Calculated properties

A substitutional Hg impurity at the Al site (HgAl) in Ga2AlNP2 in I-4m2, tetragonal (1-in-5 replacement) was studied in DFT (r2SCAN), where its a-axis length equals 3.636 Å, its c-axis lattice parameter equals 15.64 Å, its average nearest-neighbor distance at the 4-coordinate dopant site equals 2.455 Å and its per-atom volume change ΔV/V0 equals 1.209 %.
The neutral La vacancy (VLa) in NaLaSe2 in R-3m, rhombohedral (vs. pure elements, 52 atoms/cell) was studied in DFT-PBEsol, where its energy of formation equals 9.02 eV.
Within hybrid DFT (HSE06), a substitutional Sn impurity at the In site (SnIn) (12-fold site) in YbCoIn5 in P4/mmm, tetragonal (1-in-20 replacement) is found to have a substitution energy of -0.14 eV.
A substitutional In impurity at the Bi site (InBi) in NiBiTe in P3m1, trigonal (1-in-9 replacement) was studied in hybrid DFT (HSE06), where its N(E) within ~0.4 eV of EF equals 0.341 states/eV per atom.
Within DFT-PBEsol, Au9In3BiSb2 in R3, rhombohedral (remark: doubtful: the cell and its end members may not have kept one structure) is found to have a mixing enthalpy with respect to P3m1 Au3InBi and P3m1 Au3InSb of -1.777 meV atom⁻¹.
a Ni6SnSe2(100) slab in I4mm, tetragonal (5.5 Å thick film) was studied in DFT-PBEsol, where its N(E) within ~0.2 eV of EF equals 0.866 states/eV per atom.
Within DFT (r2SCAN), a thin film exposing the (10-11) face of magnesium diboride (approx. thickness 11 Å, Au instead of the outermost Mg) is found to have a N(E) within ~0.2 eV of EF of 0.148 states/eV per atom.
Within vdW-DF-C09, the (100) surface of LaIrAuGa2 in P4/nmm (4.3 Å film) is found to have an E_vac − EF of 3.08 eV.
A neutral Nb-on-W antisite (NbW) (next to 3 S and 3 Te) in ordered NbWS0.5Te3.5 in P3m1, trigonal (vs. pure elements, 36 atoms/cell) was studied in MACE-MPA-0 (machine-learned potential) (remark: doubtful: it includes the strain energy of another functional's geometry), where its energy of formation equals -1.50 eV.
a Pd3Ni(100) slab in I4/mmm, tetragonal (5.7 Å thick film) was studied in hybrid DFT (HSE06), where its E_vac − EF equals 4.79 eV.
A substitutional Br impurity at the O site (BrO) (site 3 of 9) in Cu3Mo2O9 in P-1, triclinic (1-in-18 replacement) was studied in HISS, where its computed maximum gap around the Fermi energy equals 2.726 eV, its computed energy gap between occupied and unoccupied states equals 1.172 eV, its total spin moment ms of the cell equals 5 μ_B and its highest spin moment of any atom equals 0.796 μ_B.
Within DFT-PBEsol, a neutral Ta vacancy in La2Ta2O5Se2 in I4/mmm (33-atom cell) is found to have a N(E) within ~0.4 eV of EF of 0.100 states/eV per atom.
Within MACE-MPA-0 (machine-learned potential), CuPSe in Pnma, orthorhombic is found to have a formation energy per atom of -0.13 eV per atom.
A neutral In vacancy in AuAg5In2 in Pbam (32-atom cell, from the pure elements) was studied in DFT-PBEsol, where its energy of formation equals 1.10 eV.
Within optPBE-vdW, a substitutional Fe impurity at the Rh site (FeRh) (10-fold site) in YRh4Ga6 in P-6m2, hexagonal (1-in-12 replacement) is found to have a N(E) within ~0.4 eV of EF of 0.458 states/eV per atom.
Within hybrid DFT (HSE06), a Co6Ni3Cu(110) slab in Amm2, orthorhombic (7.6 Å thick film) (remark: doubtful: the run may have ended in a false, metastable or unconverged electronic or spin state) is found to have an E_vac − EF of 4.24 eV.